Computed values

| Compound | Space group | Case | Method | Remark | Result | experiment |
|---|---|---|---|---|---|---|
| Ti2ZrHfO8 | C222, no. 21 | ε_[001] = -1.6%, uniaxial | DFT-PBE | doubtful | me* 0.76 m_e | - |
| MgSnO3 | R-3 | R-3 order with 62% unlike pairs | DFT-PBEsol | - | formation energy per atom -2.10 eV atom⁻¹ | - |
| GaInO3 II | - | - | GW (G0W0@PBEsol) | - | theoretical direct band gap 3.154 eV | GaInO3 (β-Ga2O3 type, C2/m): band gap = 3.3 eV (approximate) |
| NbSrO3 | Pnma, no. 62 | strained +2.4% in shear between [010] and [100] | DFT-PBE | - | nearest-neighbor distance averaged over all atoms 2.165 Å; shortest bond length from Sr to its first coordination sphere 2.681 Å; longest Sr–X distance (X = first-shell neighbor) 3.157 Å | - |